Simulation summary

Within HSE03, an AuLaS2(010) slab (C2/m) (4.6 Å film) is found to have an E_vac − E_CBM of 3.05 eV.
Within PET-OMAD-S (machine-learned potential), Cu2In5GaP4S4 (I-42m) is found to have a V/N of 22.4 A^3/atom.
Within PBEsol, CaYSeS (R3m) is found to have a K0 of 74 GPa.
Within PET-MAD-S 1.6 (machine-learned potential), Pt10Lu2AsP (I4/mmm) is found to have a K0 of 172 GPa.
ordered CdS0.2Te0.8 (R3m) was studied in Stillinger-Weber (force field), where its V/N equals 32.0 A^3/atom.
Within HSE03, a (111) thin film of Pt3Co (about 11 Å thick, with Zn for the outermost Co) is found to have a DOS within ~0.2 eV of EF of 0.586 states/eV per atom, an electron spin polarization in an energy window around EF of 2.76 % and a largest local spin magnetic moment μ_spin of 2.525 μB.
Hg substituting for Al (next to 10 Al) in LaMnAl11 (P-1) (1 in 22) was studied in r2SCAN+rVV10, where its ΔE_sub equals 0.58 eV.
Within HSE06, an ordered Mg0.2Cd0.8O(001) slab (I4/m) (6.9 Å film) is found to have a calculated energy band gap of 1.60 eV.
an AuPtCa2(110) slab (P4/mmm) (5.0 Å film) was studied in HSE03 (remark: doubtful: it includes the strain energy of another functional's geometry), where its surface energy γ equals 0.65 J/m2.
a Nb4Ta3(110) slab (I4/mmm) (7.0 Å film) was studied in r2SCAN+SOC (remark: doubtful: it includes the strain energy of another functional's geometry), where its surface energy γ equals 2.36 J/m2.
A Cl atom occupying a Te lattice site in 1T-SiTe2 (P-3m1) (1 in 18) was studied in optPBE-vdW, where its ΔE_sub equals -1.42 eV.
Within rVV10, a Te atom occupying a Bi lattice site (5-fold site) in BiAt (C2/m) (1 in 12) (remark: doubtful: the moment doesn't fit the electron count, so bands are partly filled on this k-mesh) is found to have a net spin magnetic moment per cell of 0.750 μB and a largest local spin magnetic moment μ_spin of 0.249 μB.
Within r2SCAN+SOC, WMoHf4Si4 (P4/m) is found to have a DOS within ~0.4 eV of EF of 0.303 states/eV per atom and an alloy formation enthalpy from the P4/mbm parent compounds Hf2WSi2 and Hf2MoSi2 of 0.291 meV atom⁻¹.
Within PET-OMat-S (machine-learned potential), In4Au5Co (Cm) is found to have a Voigt–Reuss–Hill shear modulus of 14.99 GPa, an aggregate Young's modulus Y (VRH) of 42.31 GPa, a Poisson's ratio from the Hill-averaged bulk and shear moduli of 0.412, a longitudinal sound velocity vl (polycrystalline) of 2.884 km s⁻¹, a transverse sound velocity vt of the polycrystalline aggregate of 1.118 km s⁻¹ and a θD^el of 137.2 K.
Within r2SCAN+SOC, the (10-10) surface of SrPt2Ge (P63/mmc) (7.5 Å film) (remark: doubtful) is found to have a DOS within ~0.2 eV of EF of 0.517 states/eV per atom.
The (100) surface of FrGaSSe (P-1) (16.6 Å film) was studied in r2SCAN, where its ionisation energy equals 5.40 eV.